First-principles data

hybrid DFT (HSE06) predicts that C12H13N3O (P-1) has a calculated energy band gap of 3.9 eV.
hybrid DFT (HSE06) predicts that Ag1 Li1 O8 Tc2 (P-3m1, trigonal) has a calculated energy band gap of 3.6 eV.
hybrid DFT (HSE06) predicts that Cd2Nb2O7 (Ima2) has a calculated energy band gap of 3.6 eV.
hybrid DFT (HSE06) gives HgPu(PO4)2 (C2/m) a calculated energy band gap of 2.9 eV.
hybrid DFT (HSE06) predicts that RbPaVO5 (C2/c) has a calculated energy band gap of 2.2 eV.
hybrid DFT (HSE06) predicts that Ba2 In1 Se5 Te1 (Cmc2₁, orthorhombic) has a calculated energy band gap of 0.0 eV.
hybrid DFT (HSE06) predicts that Cl6 Rb1 Sr1 Ti1 (Cc, monoclinic) has a calculated energy band gap of 2.7 eV.
hybrid DFT (HSE06) predicts that YIn2CrS6 (R3) has a calculated energy band gap of 2.6 eV.
DFT (r2SCAN) gives Pd1 Rh1 Sc1 Y1 (F-43m, cubic) a calculated energy band gap of 0.0 eV.
hybrid DFT (HSE06) predicts that Eu1 I1 O9 V2 (Pbcm, orthorhombic) has a calculated energy band gap of 2.7 eV.
DFT (r2SCAN) gives Co1 Ga3 Ni2 (P4/mmm, tetragonal) a calculated energy band gap of 0.0 eV.
hybrid DFT (HSE06) predicts that Cu1 H1 La1 P1 (P4/nmm, tetragonal) has a calculated energy band gap of 0.0 eV.
DFT (r2SCAN) predicts that In4 Pd15 Zr1 (P4/mmm, tetragonal) has a calculated energy band gap of 0.0 eV.
hybrid DFT (HSE06) gives C24H30Dy2O18P6 (P-1) (remark: 4f levels left out) a calculated energy band gap of 4.9 eV.
DFT (r2SCAN) predicts that Ba7 Ge1 N6 (Pbcn, orthorhombic) has a calculated energy band gap of 1.4 eV.
hybrid DFT (HSE06) predicts that Ag1 Co1 F4 (Cmmm, orthorhombic) has a calculated energy band gap of 2.1 eV.
hybrid DFT (HSE06) gives Rb3CmV2O8 (P-3m1) a calculated energy band gap of 4.6 eV.
hybrid DFT (HSE06) gives C₁₈H₁₂Br₂F₄N₂ (P-1, triclinic) a calculated energy band gap of 4.2 eV.
hybrid DFT (HSE06) gives Al1 Cu1 S3 Sr1 (P2₁/m, monoclinic) a calculated energy band gap of 2.2 eV.
hybrid DFT (HSE06) gives Cl6 Cu1 K1 Mn1 (C2, monoclinic) a calculated energy band gap of 2.1 eV.
DFT (r2SCAN) gives Ca1 Ga1 Mg14 (Amm2, orthorhombic) a calculated energy band gap of 0.0 eV.
r2SCAN+rVV10 gives Ac3 K4 Pa1 Se8 (R-3m, rhombohedral) a calculated energy band gap of 0.0 eV.
GW (G0W0 from r2SCAN) predicts that B2 S4 Sr1 (P2₁/c, monoclinic) has a calculated energy band gap of 4.5 eV.
hybrid DFT (HSE06) predicts that Cl8 Pb2 Sn1 (C2/m, monoclinic) has a calculated energy band gap of 3.5 eV.